First-principles data

A surface Ga atom (bonded to 4 N; 1.9 Å below the surface's top heavy atom; one of 12 alike) of GaN(0001), with NH2 on three in four of the top Ga atoms and NH3 on the rest was studied in r2SCAN+rVV10 (remark: the slab has an unscreened polarization field), where its shortest Ga–N bond length equals 1.92 Å and its length of the longest gallium–nitrogen bond equals 1.95 Å.